DFT results

cubic nickel digermanide (Fm-3m), (331) facet, non-spin-polarized; r2SCAN; surface formation energy 0.92 J/m2
SrZn11 (I41/amd), (001) surface; r2SCAN; surface formation energy 1.10 J/m2
trigonal Hf3Ge2B4 (P-3m1), (0001) facet; r2SCAN; surface formation energy 0.63 J/m2
monoclinic copper(II) chromate (C2/c), (011) facet; r²SCAN+U+rVV10; surface formation energy 0.56 J/m2